We ran rev-vdW-DF2 on single F atom on IrAl(110) (Al/Ir termination) with 15.6 preadsorbed Al per nm² (supercell area of 1.02 nm²) (remark: the surface itself rearranges) and found that its closest F(ads)–Al(surf) contact is 1.68 Å.